Within r2SCAN with HSE06 band edges, Li replacing Bi (Li_{Bi}) in Aurivillius-phase SBT (space group Cmc21, no. 36) (dopant-favourable growth limit, (Δμ_Li, Δμ_Bi) = (-2.85, -1.66) eV with respect to the elements) (remark: not checked against measurements) is found to have a formation energy at the VBM for charge state +4 of 0.03 eV, a formation energy at the VBM for charge state +3 of -0.28 eV, a formation energy at the VBM for charge state +2 of 0.68 eV, a formation energy at the VBM for charge state +1 of 1.98 eV, a formation energy at the VBM for charge state -2 of 5.23 eV and a defect formation energy at mid-gap of 1.47 eV.
Interstitial Au in wurtzite BeO (space group P63mc) (in the growth that favours it most, with chemical potentials relative to the elements of 0 eV for Au) was studied in r2SCAN with HSE06 band edges (remark: a lower state may be missing; not checked against measurements), where its formation energy at the VBM for charge state +1 equals 7.67 eV, its formation energy at the VBM for charge state 0 equals 13.64 eV and its defect formation energy at mid-gap equals 12.46 eV.
Co replacing C (Co_{C}) in silicon carbodiimide nitride (space group Aea2, no. 41) (growth conditions Δμ_Co = 0 eV and Δμ_C = 0 eV, measured from the elemental solids or gases) was studied in r2SCAN with HSE06 band edges (remark: the host itself is unstable; the chemical potentials are unsure; not converged with the cell's size; not checked against measurements), where its formation energy at the VBM for charge state +1 equals 3.26 eV, its formation energy at the VBM for charge state 0 equals 4.39 eV, its formation energy at the VBM for charge state -1 equals 7.52 eV, its formation energy at the VBM for charge state -2 equals 10.99 eV and its defect formation energy at mid-gap equals 4.39 eV.
Re replacing Al (Re_{Al}) in Al7BN8 (space group Cm, no. 8) (ordered alloy, Wyckoff position 4b coordinated by 4 N atoms at 1.90 Å on average, in the growth limit that minimizes the defect formation energy, with Re and Al chemical potentials of 0 and -2.23 eV referenced to the pure elements) was studied in r2SCAN with HSE06 band edges (remark: the host itself is unstable; the chemical potentials are unsure; an unsure finite-size correction; not checked against measurements), where its formation energy at the VBM for charge state +4 equals -3.42 eV, its formation energy at the VBM for charge state +3 equals -2.75 eV, its formation energy at the VBM for charge state -3 equals 17.32 eV and its formation energy at the VBM for charge state -4 equals 23.05 eV.
Ta in an interstitial position (Ta_{i}) in Ga3AlP4 (space group P-43m, no. 215) (atomically ordered alloy, growth limit most favourable to defect formation, tantalum chemical potential of -1 eV measured from the element) was studied in r2SCAN with HSE06 band edges (remark: a lower state may be missing; an unsure finite-size correction; not checked against measurements), where its formation energy at the VBM for charge state +4 equals 2.84 eV and its formation energy at the VBM for charge state +3 equals 2.91 eV.
Bi on Zr's site in PbZrO3 (space group Pbam) (in the growth that favours it most, with chemical potentials relative to the elements of -1.56 eV for Bi and -9.04 eV for Zr) was studied in r2SCAN with HSE06 band edges (remark: not checked against measurements), where its formation energy at the VBM for charge state -1 equals 2.33 eV, its formation energy at the VBM for charge state -2 equals 6.12 eV, its formation energy at the VBM for charge state -3 equals 9.40 eV and its defect formation energy at mid-gap equals 0.40 eV.
Within r2SCAN with HSE06 band edges, As in an interstitial position (As_{i}) in zinc orthostannate (space group P4122, no. 91) (at the chemical-potential limit giving the lowest formation energy, Δμ(As) = 0 eV (elemental reference)) (remark: a lower state may be missing; the guest may have taken a host atom's site; an unsure finite-size correction; not checked against measurements) is found to have a formation energy at the VBM for charge state +5 of -6.62 eV.
Within r2SCAN+rVV10 with HSE06 band edges, K replacing Mo (K_{Mo}) in 2H-molybdenum diselenide (dopant-favourable growth limit, (Δμ_K, Δμ_Mo) = (-2.33, -2.17) eV with respect to the elements) (remark: not converged with the cell's size; not checked against measurements) is found to have a formation energy at the VBM for charge state +1 of 6.45 eV.
Re replacing In (Re_{In}) in InAl3As4 (space group P-43m, no. 215) (atomically ordered alloy, growth limit most favourable to defect formation, rhenium and indium chemical potentials of 0 and -0.62 eV, respectively, measured from the elements) was studied in r2SCAN with HSE06 band edges (remark: not checked against measurements), where its formation energy at the VBM for charge state -3 equals 9.77 eV and its defect formation energy at mid-gap equals 2.87 eV.
Sn replacing Se (Sn_{Se}) in Ge4Se3S (space group P-1, no. 2) (ordered alloy, 2i site, 3 Ge neighbors at 2.57 Å on average, most favorable growth conditions for the defect, Δμ_Sn = -0.47 eV, Δμ_Se = -0.48 eV relative to the elements) was studied in r2SCAN+rVV10 with HSE06 band edges (remark: a lower state may be missing; not checked against measurements), where its formation energy at the VBM for charge state -1 equals 2.90 eV and its formation energy at the VBM for charge state -2 equals 3.77 eV.
Gd on Ga's site in GaAlSb2 (space group P-4m2) (an ordered alloy, in the growth that favours it most, with chemical potentials relative to the elements of -2.44 eV for Gd and -0.03 eV for Ga) was studied in r2SCAN+rVV10 with HSE06 band edges (remark: the guest's 4f shell is frozen; not checked against measurements), where its formation energy at the VBM for charge state +2 equals 2.88 eV, its formation energy at the VBM for charge state 0 equals 2.26 eV, its formation energy at the VBM for charge state -1 equals 3.79 eV, its formation energy at the VBM for charge state -2 equals 5.14 eV and its defect formation energy at mid-gap equals 2.26 eV.
Within r2SCAN with HSE06 band edges, K in an interstitial position (K_{i}) in zinc-blende boron arsenide (at the chemical-potential limit giving the lowest formation energy, Δμ(K) = -1.74 eV (elemental reference)) (remark: a lower state may be missing; not checked against measurements) is found to have a formation energy at the VBM for charge state +1 of 10.12 eV and a defect formation energy at mid-gap of 11.03 eV.